Computed values

[RPBE on r2SCAN geometries] W in Pm-3n, substitutional Li impurity, most stable of the symmetry-inequivalent sites (remark: not checked against measurements): solution energy of Li relative to bulk Li = 1.93 eV
[rev-vdW-DF2] Al(CH3CH(CH2)CH3)3 adsorbed on Al/Sc-terminated Al3Sc(111) precovered with 2.0 Me-amd per nm², 2.03 nm² cell, Me-amd: N,N'-dimethylacetamidinate (remark: this method missed its lab check on clean surfaces): surface binding energy of the adsorbate, Eb (negative if bound) = -0.72 eV, E_ads − E_ads(clean surface), positive if weaker = 0.85 eV